Calculations on In2Si2O7 (space group #12) with r²SCAN yield a net magnetization of 0.0 Bohr magnetons per atom.
Calculations on La3CS2 (space group #70) with r²SCAN yield an average volume per atom of 24 A^3/atom.
With r2SCAN+rVV10, we obtain for Fm-3m Al(111) on Pnna BiTaO4(010) (remark: this method failed a lab check: work of separation) an interface separation energy of 0.829 J/m².
With r2SCAN+rVV10, we obtain for the cubic GeTe(100)/Ge(100) interface a shortest interfacial contact distance of 2.44 angstrom and an interface dipole Δ of 0.0336 eV.